compound & system & method & remark & q(E$_{F}$ = E$_{VBM}$), Si$_{0.25}$Ge$_{0.75}$ [e] & stable charge state at the CBM of Si$_{0.25}$Ge$_{0.75}$ [e] \\
\hline
interstitial H near the interface of SiO2 on relaxed Si0.25Ge0.75(001) & 8.6 Å into the Si0.25Ge0.75 from interface 1, bonded to 1 Ge + 1 Si at charge +1, bonded to 1 Si at charge -1 & TASK & one site in one model; shallow levels aren't counted & 1 & -1 \\